compound; symmetry; theory; volume [Å³/atom]
Fe4W2O9; Cc; r²SCAN+U; 11.2
CoHf2Se6; C2/m; r²SCAN+rVV10; 22.1
Na7Li4Cu3SnTe9; C2221; HSEsol; 25.4
Co2Au2Se5; P2/m; r²SCAN+rVV10; 21.1
WOI2; Cmce; r²SCAN+rVV10; 31.1
Mg3B2N4; P-6; r²SCAN; 11.0
FeRhPd6; Fm-3m; r²SCAN; 14.6
K2V2S5; C2/c; r²SCAN+rVV10; 22.6